CH adsorbed on the mixed aluminum/cobalt-terminated (110) face of CoAl already covered with 4.4 CO species per square nanometer, slab cell with a surface area of 0.91 nm² by rev-vdW-DF2 → shortest interfacial C–Co bond, adsorbate C to surface Co 1.83 Å, shortest interfacial C–Al bond, adsorbate C to surface Al 2.34 Å, length of the C–H bond in the adsorbed state 1.10 Å
the reaction (CH3)3CN* → CH3C(CH2)(CH3)N* + H* on Si-terminated tetragonal MoSi2(112) precovered with 7.3 N per nm², 1.24 nm² cell by rev-vdW-DF2 (remark: this method missed its lab check on clean surfaces' barriers; the surface itself rearranges; an adsorbed state may be short-lived; the layer has a lower arrangement that the search missed; may include a further rebuilding of the surface) → activation energy from the adsorbed reactant 1.76 eV
TMS-silylated amorphous SiO2 with 2.1 O-SiMe3 and 2.1 OH per nm², surface Si atom (bonded to O and 2 C, and to O of the adsorbate; 1.2 Å below the adsorbate-free surface's top heavy atom) beside reacted EtCOOH (turned into C4H9O2 (with CH3 from the slab, on Si)), 0.69 nm⁻² coverage by PBEsol ΔSCF on r2SCAN+rVV10 geometries (remark: its lab check passed, but had no case like this; one small patch, and a learned potential made the glass; the surface is metastable, as it has a lower form; other products may be lower) → Si 2p3/2 binding energy (referenced to the vacuum level of the adsorbate-free surface, calibrated to one measured line) 106.09 eV, ΔBE(Si 2p3/2) vs. the substrate peak -2.04 eV
180°-rotated CaBr2 homobilayer of CdI2 type in the AbC AcB stacking, stacking sequence read from the bottom up, capital letters denote anions by rev-vdW-DF2 (remark: not checked against measurements) → VBM energy with the top-side vacuum level set to zero -7.586 eV, conduction band minimum relative to the top vacuum level -2.909 eV
alpha-Al2O3, magnesium-zinc pair (Mg_{Al}–Zn_{Al}), most favourable atomic arrangement for each defect charge by hybrid DFT (HSE06) (remark: the supercell may bias an open shell's anisotropy; not checked against measurements) → E_f(strained) − E_f(unstrained) for q = +1 at E_F = E_VBM, hydrostatic ΔV/V_0 = -1.5% 246 meV, E_f(strained) − E_f(unstrained) for q = +1 at E_F = E_VBM, hydrostatic ΔV/V_0 = +1.5% -248 meV, E_form(ε_biax = -2%) − E_form(ε_biax = 0), (001) plane, q = +1, E_F = E_V 587 meV, E_form(ε_biax = +2%) − E_form(ε_biax = 0), (001) plane, q = +1, E_F = E_V -470 meV, formation energy at -1% strain under [100] uniaxial stress relative to the unstrained crystal, charge state +1, energetically most favourable orientation, Fermi level at the valence band maximum 94 meV, formation energy at +1% strain under [100] uniaxial stress relative to the unstrained crystal, charge state +1, energetically most favourable orientation, Fermi level at the valence band maximum -95 meV
wurtzite GaN (P63mc), Al on Ga's site next to a vacancy of Ga, net spin 2 μB at charge -1 and 1 μB at charge -2 by DFT (r2SCAN) (remark: such values missed their lab check) → Franck–Condon shift d_FC in charge state -1, from the geometry of charge state -2 0.35 eV, S_HR in charge state -1, from the geometry of charge state -2 7.6, effective phonon frequency ħΩ for charge state -1 in the -1/-2 configuration coordinate diagram 34 meV, Franck–Condon shift d_FC in charge state -2, from the geometry of charge state -1 0.36 eV, S_HR in charge state -2, from the geometry of charge state -1 7.4, effective phonon frequency ħΩ for charge state -2 in the -1/-2 configuration coordinate diagram 38 meV
a-TiSi2O6, one triplet O2 molecule, at one cell's bottleneck, in a ring of 3 Ti, 4 Si and 7 O atoms, centred 2.33 Å from the nearest atom of the undisturbed glass, closest contact O to O 2.46 Å by r2SCAN on r2SCAN+rVV10 geometries (remark: not checked against measurements; a learned potential made the glass; the search can miss sites where the gas takes an electron or reacts) → overall permeation barrier along the optimal minimum-energy path (MEP) through the glass, referenced to the isolated gas species 1.02 eV, diffusion energy barrier ΔE_diff (top of the easiest pathway through the glass, with the lowest-energy site as zero) 1.01 eV
a-Al2O3/a-SiO2 stack, O atom (bonded to 1 H at 0.99 Å and 2 Al at 1.82 to 1.83 Å; bonded to the added H; 4.6 Å into the amorphous Al2O3 from the interface) at an O vacancy with added 2 H (charge +2; 3.0 Å into the amorphous Al2O3 from the interface) in a stack by PBEsol ΔSCF on HSE06 geometries (remark: atoms' shifts narrowly missed their lab check; one small model of the interface) → core-level shift (CLS) of O 1s from its mean binding energy inside the pristine (defect-free) amorphous Al2O3 3.18 eV, initial-state contribution to the O 1s core-level shift relative to the mean line position inside defect-free amorphous Al2O3 2.78 eV, total minus initial-state O 1s BE shift, both measured from the mean line inside the amorphous Al2O3 with the defect absent 0.40 eV